First-principles data

| Compound | Symmetry | Theory | Remark | Magnetic moment [μB per atom] |
|---|---|---|---|---|
| Sn$_3$Ba$_2$O$_8$ | C2/m, monoclinic | HSEsol | - | 0.00 |
| orthorhombic LaScO3 | Pnma | r2SCAN | - | 0.00 |
| Sr2Sc2(B2O5)(BO3)2 | P-1 | r2SCAN | - | 0.00 |
| Ag8Hg16In7RhSe32 | P1 | r²SCAN+rVV10 | - | 0.00 |
| KErBr4 | P2/c | r²SCAN+rVV10 | 4f moments left out | 0.00 |
| Y$_7$Te$_2$ | Pnma, orthorhombic | r²SCAN+rVV10 | the magnetic order is undecided | 0.07 |
| Ta$_2$Sc$_2$C$_3$ | R$\bar{3}$m, rhombohedral | r2SCAN | - | 0.00 |
| copper(I) thiocyanate (CuSCN) | P6$_3$mc, hexagonal | r2SCAN | - | 0.00 |